Calculated properties

* monoclinic zirconium oxide, Os-for-Zr substitution, charge -1, spin 1/2, about C1 symmetry, nucleus: Os with 6 O at 2.01 to 2.21 Å, part of the defect and with the most spin: DD-PBE0 on HSE06 geometries (remark: transition-metal guests' couplings missed their lab check; much of the isotropic part may be the PAW potential's error; the PAW potential made test molecules' isotropic parts too large; the orbital term is left out, and may be large; the isotropic part lacks core polarization) ¹⁸⁹Os isotropic hyperfine coupling constant -261 MHz
* the gas-phase protolysis Si(CH3)4 + N2H4 → Si(CH3)3(NHNH2) + CH4: ωB97X-D3(BJ) length of the newly formed Si–N bond in the first product 1.74 angstrom, Mayer bond order (MBO) of the newly formed Si–N bond in the first product 1.11, Hirshfeld stockholder charge on the first product's silicon atom 0.41 e, r(H–C) for the bond formed in the second product 1.10 angstrom, Mayer's bond order for the new hydrogen-carbon bond in the second-listed product 1.00
* the reaction OH* → H* + O* on Al/Rh-terminated RhAl(110) precovered with 8.9 O per nm², 1.01 nm² cell: optB88-vdW//rev-vdW-DF2 (remark: the same calculation in rev-vdW-DF2 missed its lab check on clean surfaces' barriers; the surface itself rearranges; the layer rearranges into a higher form than its reference, and a lower one may exist; the barrier may be too high, as the path starts above the reactants' lowest state; may include a further rebuilding of the surface) reverse activation energy relative to the separately adsorbed products 1.11 eV
* clean (10-10)-oriented GaN surface, surface N atom (bonded to 3 Ga, and to C of the adsorbate; level with the adsorbate-free surface's top heavy atom) beside intact adsorbed CO, surface coverage 1.01 nm⁻²: HSE06 ΔSCF on r2SCAN+rVV10 geometries (remark: its lab check passed, but had no case like this) EB(N 1s) (adsorbate-free surface E_vac = 0, calibrated to one experimental line) 401.89 eV, N 1s binding energy shift relative to the substrate peak 0.10 eV
* gaseous Rh(acac)(C4H6), name: (acetylacetonato)(butadiene)rhodium: G0W0@ωB97X-D3(BJ)//ωB97X-D3(BJ) (remark: not checked against measurements) binding energy of occupied level 1 counted down from the HOMO, degenerate levels counted once 7.6 eV, binding energy of occupied level 2 counted down from the HOMO, degenerate levels counted once 8.1 eV, binding energy of occupied level 3 counted down from the HOMO, degenerate levels counted once 8.2 eV, binding energy of occupied level 4 counted down from the HOMO, degenerate levels counted once 9.1 eV, binding energy of occupied level 5 counted down from the HOMO, degenerate levels counted once 9.2 eV, binding energy of occupied level 6 counted down from the HOMO, degenerate levels counted once 10.8 eV
* reaction Ru(cymene)(chd)* → Ru(cyclo[CH2CHCHCHCHCH])(cymene)* + H* on Ru(0001) precovered with 5.7 CO per nm², 1.59 nm² cell, chd: 1,3-cyclohexadiene, cymene: p-cymene: harmonic transition-state theory on RPBE//rev-vdW-DF2 (remark: may be too fast, as any rise to the separated fragments isn't counted; the reactant is unbound in this method, so this means little) log10(k1/s⁻¹), forward step, T = 200 °C 11.0, log10(k1/s⁻¹), forward step, T = 300 °C 11.5, log10(k1/s⁻¹), forward step, T = 400 °C 11.8
* low-cristobalite SiO2(101) (single-silanol coverage: 4.9 nm⁻²), band of the O-H stretch of hydrogen-bonded OH bonded to Si (the higher in wavenumber of 2 such; one mode per cell) at the reacting site after the step Hf-O-H* + GaMe3 → Hf-O-GaMe2* + CH4 (earlier: HfCl4 binds at O-H and loses Cl as HCl, then H2O replaces the grafted group's Cl with OH, releasing HCl (three times)), computational cell 1.6 nm² in area: r2SCAN+rVV10 (remark: not checked against measurements; the product may have lower forms) infrared band strength per cell for out-of-plane polarisation 180 km/mol
* zirconium boride (space group No. 191), vacancy-mediated migration of Cr, substitutional on the Zr site, paired with V_Zr: optB86b-vdW on r2SCAN geometries (remark: the same calculation in r2SCAN missed its lab check; may not be converged with the cell's size) diffusion activation energy at constant vacancy concentration 4.86 eV
* gaseous GaMe3(AsH3), name: (arsine)trimethylgallium: G0W0@ωB97X-D3(BJ)//ωB97X-D3(BJ) (remark: not checked against measurements) binding energy of occupied level 8 counted down from the HOMO, degenerate levels counted once 21.4 eV, binding energy of occupied level 9 counted down from the HOMO, degenerate levels counted once 21.7 eV, binding energy of occupied level 10 counted down from the HOMO, degenerate levels counted once 24.6 eV
* clean Si(001)-2×1, band of the twist of SiH2 bonded to Cl and Ge (one mode per cell) at the reacting site after the step SiH3Cl(g) → SiH2Cl* + H* (at neighbouring atoms of two dimers in one row (bare Si and bare Ge)), 2.4 nm² cell: PBEsol (remark: not checked against measurements; the product may have lower forms) infrared band strength per cell for out-of-plane polarisation 0.0 km/mol
* bare monoclinic-phase HfO2 (001) substrate, surface Hf atom (bonded to 5 O, and to Cl of the adsorbate; 0.8 Å below the adsorbate-free surface's top heavy atom; one of 2 alike) beside reacted SiCl4 (split into Cl3Si (on Hf and O) and Cl (on Hf)), surface coverage 0.95 nm⁻²: r2SCAN ΔSCF on r2SCAN+rVV10 geometries (remark: its lab check passed, but had no case like this; the surface is metastable, as it has a lower form; includes a rearrangement of the slab; other products may be lower; less sure for a transition metal in a compound) Hf 4f7/2 binding energy shift relative to the substrate peak -0.17 eV, initial-state contribution to the substrate-referenced hafnium 4f7/2 binding-energy shift -0.32 eV, final-state component of the Hf 4f7/2 CLS (referenced to the substrate line) 0.15 eV
* the aqueous cleavage of the Si-O bond of SiF3-OZr(OH)3 (a cluster model of a silicate of Zr) by acid hydrolysis with H3O⁺, 3 further explicit waters, etchant at 1 mol/L, associative path: ωB97M-V/SMD//B3LYP-D4 (remark: this method missed its lab check; includes the metal's uptake of water; the metal may hold too few waters; forms with a further bridge, which can be much lower, were left out) electronic complexation energy (reactant complex minus separated reactants) -134.1 kJ/mol, electronic energy ΔE of transition state 1 (hydrogen transfer and Si–O bond formation) referenced to the free reactants -88.7 kJ/mol, electronic energy of intermediate 1 (adduct) referenced to the infinitely separated reactants -129.2 kJ/mol, electronic energy ΔE of the second TS (transfer of H) measured from the separated reactants -85.0 kJ/mol, electronic energy of the adduct intermediate IM2 with respect to the separated reactants -117.8 kJ/mol, relative electronic energy of TS3 (Si-O scission, separated reactants set to zero) -86.0 kJ/mol